1. tetragonal YUSi2O8 (I-4m2, No. 119): r²SCAN+U shifted to the HSE06 gap onset of direct absorption at 1 per μm 3.86 eV, theoretical onset above band gap 0.69 eV, onset of direct absorption at 10 per μm 4.72 eV, direct absorption at 589 nm 0.00 per μm, efficiency of an ideal solar cell 0.5 μm thick by direct absorption 0.5 %
2. orthorhombic Ac(CN2)F (Cmcm, No. 63): r²SCAN shifted to the HSE06 gap onset of direct absorption at 1 per μm 5.26 eV, theoretical onset above band gap 0.88 eV, onset of direct absorption at 10 per μm 5.74 eV, direct absorption at 589 nm 0.00 per μm, efficiency of an ideal solar cell 0.5 μm thick by direct absorption 0.0 %